DFT results

Zr2Ti2Te3Se4S (Pm) by rev-vdW-DF2 → formation enthalpy -1.11 eV atom⁻¹
Ag5 Al4(100) surface (I4/mmm), 8.7 Å thick film by HSE → D(E) averaged from about 0.2 eV below to about 0.2 eV above EF 0.258 states/eV per atom
Mn2Fe2CoPd2Ni (Fmmm) by r²SCAN → calculated band gap Eg 0.00 eV
Pd2 Sr2 Zn3(110) surface (C2/m), 11.4 Å thick film by GGA-PBEsol → vacuum work function 2.81 eV